ordered Mg0.5Zn0.5O in I41/amd
functional: PET-OMat-S (machine-learned potential)
average volume per atom: 9.9 A^3/atom

BaFeCuGa5 in C2/m
functional: GGA-PBEsol
magnetization M: 0.12 μB per atom